Simulation summary

OsAl in Pm-3m, La migration by the vacancy mechanism, starting from La on Os's site and a vacancy of Os, whose lowest pair has La moved to Al's site / optB86b-vdW on r2SCAN geometries (remark: not checked against measurements; an upper bound; activation energies built on it missed their lab check) / migration energy for three-dimensional diffusion 2.91 eV / highest transition-state energy among the impurity hops, referenced to the ground-state impurity–vacancy complex 0.96 eV
Ni2Si in Pnma, interstitial Ni / r²SCAN (remark: this method missed its lab check on diffusion in compounds; the path runs obliquely to this direction) / E_m (∥ a) 0.29 eV / Q_a (E_f + E_m), stoichiometric crystal at 300 °C 3.62 eV
diffusion of the pair of substitutional Cl and a vacancy on Ni sites in bulk NiAl / r²SCAN (remark: this method missed its lab check) / migration barrier E_m 3.03 eV
C1 W1 in P-6m2, osmium diffusing interstitially / PBEsol on r2SCAN geometries (remark: not checked against measurements) / migration energy in the (001) plane 0.83 eV / E_m (3D), upper bound 4.11 eV / highest saddle-point energy along the Os diffusion path relative to bulk Os 12.67 eV
B2 Zr1 in P6/mmm, silicon diffusing interstitially / r²SCAN (remark: not checked against measurements; a lower path may be missing) / migration energy in the (001) plane 4.40 eV
RhSi in Pnma, La migration by the vacancy mechanism, on Si's site, paired with a vacancy of Si, axes b < a < c / r²SCAN (remark: not checked against measurements; activation energies built on it missed their lab check) / energy barrier for migration parallel to [010] 2.11 eV / E_m (3D), upper bound 2.76 eV / highest transition-state energy among the impurity hops, referenced to the ground-state impurity–vacancy complex 2.11 eV
Ir1 Si1 in Pnma, palladium diffusing by the vacancy mechanism, replacing silicon, paired with a silicon vacancy, b the shortest and c the longest axis / r²SCAN (remark: not checked against measurements; an upper bound; activation energies built on it missed their lab check) / energy barrier for migration parallel to [010] 0.81 eV / E_m (3D), upper bound 2.02 eV / highest transition-state energy among the impurity hops, referenced to the ground-state impurity–vacancy complex 0.25 eV
Nb1 Si2 in P6₂22, nickel diffusing by the vacancy mechanism, on the Nb sublattice, in a pair with one Nb vacancy / r²SCAN (remark: not checked against measurements; an upper bound; activation energies built on it missed their lab check) / energy barrier for migration parallel to [001] 4.54 eV / E_m (3D), upper bound 4.70 eV / highest transition-state energy among the impurity hops, referenced to the ground-state impurity–vacancy complex 2.40 eV
wurtzite ZnO in P63mc, Ni migration by the interstitial mechanism, path: the lowest for long-range travel within one plane, charge +2 / HSE (remark: not checked against measurements) / diffusion barrier 1.17 eV
wurtzite BeO, copper diffusing interstitially, path: the lowest for long-range travel within one plane, charge 0 / r²SCAN (remark: not checked against measurements) / diffusion barrier 0.71 eV
diffusion of the pair of substitutional S and a vacancy on Si sites along the (131) twin boundary in C54 TiSi2, with a the shortest axis and c the longest / GGA-PBEsol (remark: not checked against measurements) / barrier height for diffusive migration along [10-1] 2.14 eV / migration energy in the plane, orthogonal to [10-1] 2.14 eV / migration barrier along the easiest direction, referenced to bulk 1.15 eV / migration barrier in the easiest direction minus the bulk's, plus the segregation energy -0.24 eV
Al2 Pt1 in Fm-3m, sodium diffusing by the vacancy mechanism, on the Al sublattice, in a pair with one Al vacancy / RPBE on r2SCAN geometries (remark: not checked against measurements; activation energies built on it missed their lab check) / migration energy for three-dimensional diffusion 0.88 eV / highest transition-state energy among the impurity hops, referenced to the ground-state impurity–vacancy complex 0.88 eV
tetragonal rutile SnO₂, vanadium diffusing interstitially, path: the lowest for long-range travel along one line, charge +4 / r²SCAN (remark: not checked against measurements) / diffusion barrier 0.59 eV / activation volume for migration (positive when the barrier increases with pressure) 3.2 Å3
diffusion of the pair of substitutional P and a vacancy on Si sites in bulk fluorite NiSi2 / RPBE (remark: not checked against measurements) / migration barrier E_m 1.28 eV
B2 Ta1 in P6/mmm, niobium diffusing by the vacancy mechanism, on the Ta sublattice, in a pair with one Ta vacancy / PBEsol on r2SCAN geometries (remark: not checked against measurements; activation energies built on it missed their lab check) / migration energy in the (001) plane 6.43 eV / E_m (3D), upper bound 8.76 eV / highest transition-state energy among the impurity hops, referenced to the ground-state impurity–vacancy complex 6.25 eV
Ru1 Ti1 in Pm-3m, cadmium diffusing by the vacancy mechanism, on the Ru sublattice, in a pair with one Ru vacancy / r²SCAN (remark: not checked against measurements; an upper bound; activation energies built on it missed their lab check) / migration energy for three-dimensional diffusion 4.14 eV / highest transition-state energy among the impurity hops, referenced to the ground-state impurity–vacancy complex 1.75 eV
C2 Si1 Ti3 in P6₃/mmc, zirconium diffusing by the vacancy mechanism, on the Si sublattice, in a pair with one Si vacancy / optB86b-vdW on r2SCAN geometries (remark: not checked against measurements; activation energies built on it missed their lab check) / migration energy in the (001) plane 0.99 eV / highest transition-state energy among the impurity hops, referenced to the ground-state impurity–vacancy complex 0.99 eV
diffusion of the pair of substitutional Ta and a vacancy on Si sites along the (114)[1-10] symmetric tilt grain boundary in C11b WSi2 / GGA-PBEsol (remark: not checked against measurements) / barrier height for diffusive migration along [1-10] 2.75 eV / barrier height for diffusive migration along [22-1] 4.77 eV / migration barrier along the easiest direction, referenced to bulk 1.35 eV
cubic Sc₂O₃ in Ia-3, carbon diffusing interstitially, path: the lowest for long-range travel, charge -2 / GGA-PBEsol (remark: not checked against measurements) / diffusion barrier 1.88 eV
Mo3 Si1 in Pm-3n, sodium diffusing by the vacancy mechanism, on the Mo sublattice, in a pair with one Mo vacancy / r²SCAN (remark: not checked against measurements; activation energies built on it missed their lab check) / energy barrier for migration parallel to [010] 3.58 eV / E_m (3D), upper bound 3.81 eV / highest transition-state energy among the impurity hops, referenced to the ground-state impurity–vacancy complex 3.58 eV
diffusion of the pair of substitutional C and a vacancy on N sites along the (10-12) twin boundary in WC-type TaN / RPBE (remark: not checked against measurements) / barrier height for diffusive migration along [1-210] 3.23 eV / barrier height for diffusive migration along [10-1-1] 4.04 eV / migration barrier along the easiest direction, referenced to bulk -0.74 eV / migration barrier in the easiest direction minus the bulk's, plus the segregation energy -2.23 eV
zircon-type HfSiO₄, antimony diffusing interstitially, path: the lowest for long-range travel along one line, charge -1 / HSE (remark: not checked against measurements) / diffusion barrier 0.63 eV
fluorite CaF₂, nitrogen diffusing interstitially, path: the lowest for long-range travel, charge -1 / HSE (remark: not checked against measurements) / diffusion barrier 0.52 eV
Al1 Rh1 in Pm-3m, lithium diffusing by the vacancy mechanism, on the Rh sublattice, in a pair with one Rh vacancy / PBEsol on r2SCAN geometries (remark: not checked against measurements; an upper bound; activation energies built on it missed their lab check) / migration energy for three-dimensional diffusion 3.51 eV / highest transition-state energy among the impurity hops, referenced to the ground-state impurity–vacancy complex 1.88 eV